Eu3 In2 P4 in Pnnm, no. 58
functional: vdW-DF-cx
net magnetic moment μ: 2.32 Bohr magnetons per atom

alpha-uranium disilicide
functional: optB86b-vdW
remark: in its own antiferromagnetic order
net magnetic moment μ: 0.00 Bohr magnetons per atom